DFT results

(111) superlattice composed of the perovskites SrTiO$_3$ and CaZrO$_3$, 1 and 1 cation planes in turn, stress-free, space group Pc, pseudocubic axes a ≤ b ≤ c, single domain at 0 K and fixed strain | r²SCAN+rVV10 with PBEsol's Born charges and ε∞ (remark: this method missed its lab check; the cell is polar, so this may be a frozen ferroelectric's response; omits the quantum motion that keeps real SrTiO3 non-polar) | permittivity between fields of ±1 MV/cm (normal to the layers): 56.3 | polarization induced by 1 MV/cm (normal to the layers, in the stiffer sense): 4.76 μC/cm² | energy density stored at 1 MV/cm (normal to the layers, in the stiffer sense): 2.35 J/cm³ | polarization induced by 1 MV/cm (normal to the layers, in the softer sense): 5.03 μC/cm² | energy density stored at 1 MV/cm (normal to the layers, in the softer sense): 2.50 J/cm³
cuprite (Cu$_2$O), Zn in an interstitial position | r²SCAN | Bader charge of the Zn atom (defect charge +1): 0.37 e | Bader charge of the Zn atom (defect charge 0): 0.17 e